First-principles data

Q: What does DD-RSH-CAM give for interstitial K in Ga7AlAs8 (F-43m) (an ordered alloy)?
A: The nearest-neighbour K–Ga distance, charge state +1 is 2.71 Å.